Calculated properties

We ran r2SCAN on cubic HfRhCuIn [#216] and found that its shear modulus G is 47.6 GPa, its Young's modulus E is 130 GPa, its Poisson's ratio is 0.37, its mass density is 11.6 g/cm3, its bulk modulus of elasticity is 161 GPa and its A^U is 1.4.
When tetragonal Hf6InSn [#123] is calculated with r2SCAN, the shear modulus G is 56.9 GPa, the Young's modulus E is 146 GPa, the Poisson's ratio is 0.28, the mass density is 12.6 g/cm3, the bulk modulus of elasticity is 113 GPa and the A^U is 1.7.
We ran r2SCAN on trigonal Mn2Ga3 [#164] and found that its shear modulus G is 50.8 GPa, its Young's modulus E is 125 GPa, its Poisson's ratio is 0.23, its mass density is 6.63 g/cm3, its bulk modulus of elasticity is 77.6 GPa and its A^U is 0.97.
We ran r2SCAN on Fe2NiRuP2 [Pmc21] and found that its shear modulus G is 92.0 GPa, its Young's modulus E is 242 GPa, its Poisson's ratio is 0.32, its mass density is 8.12 g/cm3, its bulk modulus of elasticity is 217 GPa and its A^U is 0.39.
When trigonal Pb2Bi2Te4S [#164] is calculated with r²SCAN+rVV10, the shear modulus G is 21.1 GPa, the Young's modulus E is 52.7 GPa, the Poisson's ratio is 0.25, the mass density is 7.73 g/cm3, the bulk modulus of elasticity is 33.7 GPa and the A^U is 1.6.
We ran r2SCAN on hexagonal SrPtCu4 [#187] and found that its shear modulus G is 43.0 GPa, its Young's modulus E is 114 GPa, its Poisson's ratio is 0.33, its mass density is 9.15 g/cm3, its bulk modulus of elasticity is 108 GPa and its A^U is 0.21.
When TbNiGe3 [Cmmm] is calculated with r2SCAN, the shear modulus G is 70.6 GPa, the Young's modulus E is 174 GPa, the Poisson's ratio is 0.23, the mass density is 8.10 g/cm3, the bulk modulus of elasticity is 106 GPa and the A^U is 0.16.
We ran r²SCAN+rVV10 on cubic GaCr4Te8 [#216] and found that its shear modulus G is 16.0 GPa, its Young's modulus E is 42.6 GPa, its Poisson's ratio is 0.33, its mass density is 6.11 g/cm3, its bulk modulus of elasticity is 42.8 GPa and its A^U is 0.01.
When orthorhombic MnCuAu2 [#59] is calculated with r2SCAN, the shear modulus G is 33.4 GPa, the Young's modulus E is 92.5 GPa, the Poisson's ratio is 0.39, the mass density is 13.8 g/cm3, the bulk modulus of elasticity is 135 GPa and the A^U is 0.86.
We ran r2SCAN on orthorhombic CaMg4Ag [#51] and found that its shear modulus G is 19.4 GPa, its Young's modulus E is 49.9 GPa, its Poisson's ratio is 0.28, its mass density is 2.77 g/cm3, its bulk modulus of elasticity is 38.7 GPa and its A^U is 2.2.
We ran r2SCAN on tetragonal YPd5Si [#123] and found that its shear modulus G is 60.1 GPa, its Young's modulus E is 160 GPa, its Poisson's ratio is 0.33, its mass density is 9.44 g/cm3, its bulk modulus of elasticity is 154 GPa and its A^U is 0.48.
We ran r2SCAN on orthorhombic NbMnGa [#74] and found that its shear modulus G is 103 GPa, its Young's modulus E is 248 GPa, its Poisson's ratio is 0.21, its mass density is 7.95 g/cm3, its bulk modulus of elasticity is 142 GPa and its A^U is 0.02.
When inverse perovskite K3AuO is calculated with r²SCAN+rVV10, the shear modulus G is 13.7 GPa, the Young's modulus E is 34.3 GPa, the Poisson's ratio is 0.26, the mass density is 3.95 g/cm3, the bulk modulus of elasticity is 23.5 GPa and the A^U is 0.86.
When hexagonal IrO3 [#182] is calculated with r2SCAN, the shear modulus G is 119 GPa, the Young's modulus E is 297 GPa, the Poisson's ratio is 0.25, the mass density is 9.54 g/cm3, the bulk modulus of elasticity is 195 GPa and the A^U is 0.78.
When trigonal K4Zr5O12 [#164] is calculated with r2SCAN, the shear modulus G is 59.9 GPa, the Young's modulus E is 157 GPa, the Poisson's ratio is 0.31, the mass density is 4.34 g/cm3, the bulk modulus of elasticity is 139 GPa and the A^U is 0.57.
When hexagonal Y3Rh9Sn3As2 [#189] is calculated with r2SCAN, the shear modulus G is 68.2 GPa, the Young's modulus E is 180 GPa, the Poisson's ratio is 0.32, the mass density is 9.60 g/cm3, the bulk modulus of elasticity is 163 GPa and the A^U is 0.03.
When CuWO3F2 [P21/m] is calculated with r2SCAN, the shear modulus G is 47.0 GPa, the Young's modulus E is 119 GPa, the Poisson's ratio is 0.26, the mass density is 6.23 g/cm3, the bulk modulus of elasticity is 73.9 GPa and the A^U is 2.8.
When Mn2TaAl [P4/mmm] is calculated with r2SCAN, the shear modulus G is 77.9 GPa, the Young's modulus E is 196 GPa, the Poisson's ratio is 0.26, the mass density is 9.11 g/cm3, the bulk modulus of elasticity is 136 GPa and the A^U is 1.7.
When rhombohedral Sr3Au2Al7 [#166] is calculated with r2SCAN, the shear modulus G is 42.7 GPa, the Young's modulus E is 105 GPa, the Poisson's ratio is 0.23, the mass density is 5.39 g/cm3, the bulk modulus of elasticity is 64.8 GPa and the A^U is 0.07.
We ran r²SCAN+rVV10 on Bi2MnSe4 [C2/m] and found that its shear modulus G is 17.2 GPa, its Young's modulus E is 44.8 GPa, its Poisson's ratio is 0.30, its mass density is 7.09 g/cm3, its bulk modulus of elasticity is 36.1 GPa and its A^U is 2.9.
We ran r2SCAN on Tl2CaO4 [Cmcm] and found that its shear modulus G is 47.2 GPa, its Young's modulus E is 126 GPa, its Poisson's ratio is 0.34, its mass density is 8.78 g/cm3, its bulk modulus of elasticity is 128 GPa and its A^U is 0.37.
We ran r²SCAN+U on MnB2O4 [P21/c] and found that its shear modulus G is 102 GPa, its Young's modulus E is 257 GPa, its Poisson's ratio is 0.26, its mass density is 4.00 g/cm3, its bulk modulus of elasticity is 169 GPa and its A^U is 0.33.
We ran r2SCAN on tetragonal IrCu2Zn [#123] and found that its shear modulus G is 71.3 GPa, its Young's modulus E is 191 GPa, its Poisson's ratio is 0.34, its mass density is 12.7 g/cm3, its bulk modulus of elasticity is 198 GPa and its A^U is 2.0.
We ran r2SCAN on tetragonal Y2Mn3FeSi4 [#115] and found that its shear modulus G is 67.7 GPa, its Young's modulus E is 165 GPa, its Poisson's ratio is 0.22, its mass density is 5.19 g/cm3, its bulk modulus of elasticity is 96.4 GPa and its A^U is 0.27.